Calculations on cubic LaS(100) on top of tetragonal Ba3TiS5(001) with r2SCAN+rVV10 yield a shortest distance across of 2.76 Å and an interface dipole of -0.762 eV.
With r2SCAN+rVV10, we obtain for hexagonal Ru2B3(10-12) on top of cubic CaS(100) a shortest distance across of 1.91 Å and an interface dipole of 1.92 eV.
With r2SCAN+rVV10, we obtain for P63/mmc NbSe2(0001) on P4/mmm MnPd(110) a shortest distance across of 2.50 Å and a contact potential of 1.63 eV.
With r2SCAN+rVV10, we obtain for orthorhombic CrB(111) on top of hexagonal TlInS2(0001) a shortest distance across of 2.63 Å and an interface dipole of 1.49 eV.
Calculations on rhombohedral LaAlO3(01-12) on top of monoclinic BiVO4(010) with r2SCAN+rVV10 yield a shortest distance across of 2.09 Å.
With r2SCAN+rVV10, we obtain for tetragonal W5Si3(110) on top of orthorhombic CaNb2O4(011) a shortest distance across of 1.93 Å and an interface dipole of 1.46 eV.
Calculations on α-W(110) on top of zircon-type HfSiO4(101) with r2SCAN+rVV10 yield a shortest distance across of 2.22 Å and an interface dipole of 1.98 eV.
Calculations on trigonal Co2AlSi2(01-11) on top of cubic CrN(100) with r2SCAN+rVV10 yield a shortest distance across of 1.81 Å and an interface dipole of 1.11 eV.
With r2SCAN+rVV10, we obtain for rhombohedral MoB2(01-12) on top of cubic AlSb(110) a shortest distance across of 2.18 Å and an interface dipole of -0.644 eV.
With r2SCAN+rVV10, we obtain for I4/mmm TiGa3(101) on Fd-3m ZnAl2S4(111) a shortest distance across of 2.36 Å and an interface dipole of 0.698 eV.
With r2SCAN+rVV10, we obtain for tetragonal Sn(100) on top of tetragonal ZnSnAs2(101), lattice match 2 a shortest distance across of 2.68 Å and an interface dipole of -0.839 eV.
With r2SCAN+rVV10, we obtain for P63/mmc Os(10-10) on Fm-3m LiH(100) a shortest distance across of 1.75 Å and an interface dipole of 3.08 eV.